{"compound": "tetragonal FePd3Pt4", "space_group": "I4/mmm", "system": "(101) face, terminated by Pt over Pd, Pt and Pd", "method": "DFT (r2SCAN)", "work function Φ [eV]": 5.16}
{"compound": "tetragonal Cu2Gd2In", "space_group": "P4/mbm", "system": "(110) face, terminated by a half-occupied layer of Gd over 2 In", "method": "DFT (r2SCAN)", "work function Φ [eV]": 3.76}
{"compound": "Zr6Co7Al16", "space_group": "Fm-3m", "system": "(110) surface, ending in Zr2Co3Al8 over 2 Al", "method": "DFT (r2SCAN)", "work function Φ [eV]": 4.37}
{"compound": "orthorhombic Al8CaNi2", "space_group": "Pbam", "system": "(110) face, terminated by 2 Al (out of 3 Al) over Al", "method": "DFT (r2SCAN)", "work function Φ [eV]": 3.97}
{"compound": "triclinic Al3Ca8", "space_group": "P-1", "system": "(010) face, terminated by Ca over Ca2Al", "method": "DFT (r2SCAN)", "work function Φ [eV]": 2.71}
{"compound": "tetragonal LaRuSi", "space_group": "P4/nmm", "system": "(001) face, terminated by La over Si", "method": "DFT (r2SCAN)", "work function Φ [eV]": 2.32}
{"compound": "Cu13Ge3MoS16", "space_group": "P-43n", "system": "(110) surface, ending in Cu3GeS4 over Cu3GeS4 and Cu4MoS4", "method": "DFT (r2SCAN)", "work function Φ [eV]": 5.38}
{"compound": "tetragonal Ga3IrRh2", "space_group": "P4/mmm", "system": "(001) face, terminated by a half-occupied layer of Ga over Rh, Ga and Ir", "method": "DFT (r2SCAN)", "work function Φ [eV]": 4.39}
{"compound": "monoclinic BiSe6Sn3", "space_group": "P2_1/m", "system": "(001) face, terminated by Se over Bi", "method": "r²SCAN+rVV10", "work function Φ [eV]": 4.50}
{"compound": "rhombohedral Ru3Ta", "space_group": "R-3m", "system": "(10-11) face, terminated by 2 Ru over 2 Ru and TaRu", "method": "DFT (r2SCAN)", "work function Φ [eV]": 4.54}
{"compound": "cubic Fe2GaV", "space_group": "Fm-3m", "system": "(110) face, terminated by Fe2GaV over Fe2GaV", "method": "DFT (r2SCAN)", "work function Φ [eV]": 4.74}
{"compound": "orthorhombic Ru4Si3", "space_group": "Pnma", "system": "(001) face, terminated by RuSi over RuSi and Ru", "method": "DFT (r2SCAN)", "work function Φ [eV]": 4.66}
{"compound": "La4IrSe2S", "space_group": "P2/m", "system": "(001) surface, ending in half a plane of La over 2 Se", "method": "r²SCAN+rVV10", "work function Φ [eV]": 1.77}
{"compound": "mawsonite (Cu6Fe2S8Sn)", "system": "(111) face, terminated by Cu4FeS4 over Cu2FeSnS4", "method": "DFT (r2SCAN)", "work function Φ [eV]": 5.38}
{"compound": "ScRh3C", "space_group": "Pm-3m", "system": "(111) surface, ending in C over ScRh3", "method": "DFT (r2SCAN)", "work function Φ [eV]": 4.85}
{"compound": "orthorhombic Li2O3Ta", "space_group": "Immm", "system": "(101) face, terminated by a half-occupied layer of TaO over LiO", "method": "DFT (r2SCAN)", "work function Φ [eV]": 2.83}
{"compound": "tetragonal CoFe6Si", "space_group": "P4/mmm", "system": "(101) face, terminated by a half-occupied layer of Fe over 2 Fe and CoSi", "method": "DFT (r2SCAN)", "work function Φ [eV]": 3.77}
{"compound": "tetragonal BaNi2P2", "space_group": "I4/mmm", "system": "(001) face, terminated by a half-occupied layer of Ba over P", "method": "DFT (r2SCAN)", "work function Φ [eV]": 1.55}
{"compound": "rhombohedral Ir3La", "space_group": "R-3m", "system": "(10-11) face, terminated by Ir over La", "method": "DFT (r2SCAN)", "work function Φ [eV]": 3.43}
{"compound": "tetragonal GaHfRh4Zn2", "space_group": "P4/mmm", "system": "(101) face, terminated by Rh over Rh and HfGa", "method": "DFT (r2SCAN)", "work function Φ [eV]": 4.44}
{"compound": "tetragonal IrNi8", "space_group": "I4/mmm", "system": "(100) face, terminated by 3 Ni over Ni2Ir", "method": "DFT (r2SCAN)", "work function Φ [eV]": 4.46}
{"compound": "monoclinic AgAuO4Sr2", "space_group": "C2/m", "system": "(201) face, terminated by O over Sr2AgAuO2", "method": "DFT (r2SCAN)", "work function Φ [eV]": 3.91}
{"compound": "zinc-blende HgSe", "space_group": "F-43m", "system": "(111) surface, ending in Hg over Se", "method": "r²SCAN+rVV10", "work function Φ [eV]": 3.29}
{"compound": "tetragonal Al21Pt8", "space_group": "I4_1/a", "system": "(100) face, terminated by a half-occupied layer of Al over Al and Al", "method": "DFT (r2SCAN)", "work function Φ [eV]": 4.27}